Within r²SCAN+rVV10 shifted to the HSE06 gap, triclinic IrTb6Br10 in P-1, No. 2 is found to have a RI at 589 nm (vibration direction 6° from a) of 2.16, a principal refractive index at 589 nm approximately along b* of 2.51 and an index of refraction at 589 nm for light polarized 12° from the c-axis of 2.61.
orthorhombic C4N4S4Cl2 in Pbca, No. 61 was studied in r²SCAN+rVV10 shifted to the HSE06 gap, where its refractive index along the a axis at 589 nm equals 3.64, its refractive index nb at 589 nm equals 4.57 and its refractive index n in the crystallographic c direction at λ = 589 nm equals 3.06.
monoclinic SiSe2 in P2_1/c, No. 14 was studied in r²SCAN+rVV10 shifted to the HSE06 gap, where its RI at 589 nm (vibration direction 22° from a) equals 2.36, its refractive index nb at 589 nm equals 2.51 and its index of refraction at 589 nm for light polarized 32° from the c-axis equals 2.52.
Na3TeO3F3 in R3 was studied in r²SCAN shifted to the HSE06 gap, where its refractive index at 589 nm (E ⊥ c) equals 1.59 and its refractive index n in the crystallographic c direction at λ = 589 nm equals 1.56.
Within r²SCAN shifted to the HSE06 gap, LaTeO4F in C2/m is found to have a refractive index nb at 589 nm of 1.68, a RI at 589 nm (vibration direction 32° from a) of 1.74 and an index of refraction at 589 nm for light polarized 48° from the c-axis of 1.76.
Within r²SCAN shifted to the HSE06 gap, orthorhombic Li7N2Br in Cmmm, No. 65 is found to have a refractive index along the a axis at 589 nm of 2.14, a refractive index nb at 589 nm of 2.17 and a refractive index n in the crystallographic c direction at λ = 589 nm of 2.14.
orthorhombic GaNiCsF6 in Imma, No. 74 was studied in r²SCAN+U shifted to the HSE06 gap, where its refractive index along the a axis at 589 nm equals 1.51, its refractive index nb at 589 nm equals 1.50 and its refractive index n in the crystallographic c direction at λ = 589 nm equals 1.51.
Within r²SCAN+rVV10 shifted to the HSE06 gap, TlPbSeI in R3m is found to have a refractive index at 589 nm (E ⊥ c) of 3.43 and a refractive index n in the crystallographic c direction at λ = 589 nm of 3.81.
U2Np3O10 in P-1 was studied in r²SCAN+U shifted to the HSE06 gap, where its index of refraction at 589 nm for light polarized 55° from the c-axis equals 2.60, its refractive index at 589 nm for light polarized at 13° to b equals 2.88 and its index of refraction at 589 nm for light polarized 44° from the c-axis equals 3.44.
trigonal HgBiKBr6 in P312, No. 149 was studied in r²SCAN shifted to the HSE06 gap+SOC, where its refractive index at 589 nm (E ⊥ c) equals 2.19 and its refractive index n in the crystallographic c direction at λ = 589 nm equals 2.14.
Within r²SCAN+rVV10 shifted to the HSE06 gap, triclinic C24H34N2O2Si2 in P-1, No. 2 is found to have a RI at 589 nm (vibration direction 34° from a) of 1.57, a refractive index at 589 nm for light polarized at 5° to b of 1.75 and an index of refraction at 589 nm for light polarized 16° from the c-axis of 1.78.
Within r²SCAN shifted to the HSE06 gap, K2NaPu3O12 in R-3m is found to have a refractive index at 589 nm (E ⊥ c) of 2.48 and a refractive index n in the crystallographic c direction at λ = 589 nm of 2.12.
monoclinic C10H10Br2Cl4CuN2 in C2/c, No. 15 was studied in r²SCAN+rVV10 shifted to the HSE06 gap, where its index of refraction at 589 nm for light polarized 22° from the c-axis equals 1.72, its refractive index nb at 589 nm equals 1.79 and its RI at 589 nm (vibration direction 19° from a) equals 1.82.
C13H13ClN2O3 in P21 was studied in r²SCAN+rVV10 shifted to the HSE06 gap, where its RI at 589 nm (vibration direction 16° from a) equals 1.68, its refractive index nb at 589 nm equals 1.83 and its index of refraction at 589 nm for light polarized 13° from the c-axis equals 1.96.
tetragonal TaGaPtO6 in P4_2nm, No. 102 was studied in r²SCAN shifted to the HSE06 gap, where its refractive index at 589 nm (E ⊥ c) equals 2.36 and its refractive index n in the crystallographic c direction at λ = 589 nm equals 2.52.
PdRuF6 in R-3 was studied in r²SCAN shifted to the HSE06 gap, where its refractive index at 589 nm (E ⊥ c) equals 2.15 and its refractive index n in the crystallographic c direction at λ = 589 nm equals 2.28.